DFT results

1. In atom inserted into amorphous Ta$_{39}$Al$_{14}$N$_{47}$, largest-void insertion with ionic relaxation, mean of the per-site values: PBEsol on r2SCAN geometries (remark: the same calculation in r2SCAN missed its lab check; a learned potential made the glass; other atoms move most in some hops; single hops understate the barrier to diffusion) lowest barrier for a single hop 1.90 eV, E$_{sol}$ at the TS of the minimum-barrier hop (vs. bulk In) 4.33 eV
2. bare Ru(0001), band of the skeletal bend at Si bonded to three F and two Ru (mixed with the Ru-F stretch of F bonded to Ru and Si; the lower in wavenumber of 2 such; one mode per cell) at the reacting site before the step F* + SiF3* → SiF4 (earlier: SiF4 dissociates at its bond to F), 1.0 nm² cell: rev-vdW-DF2 (remark: not checked against measurements) infrared intensity I$_⊥$ (per cell, field perpendicular to the surface plane) 0.0 km/mol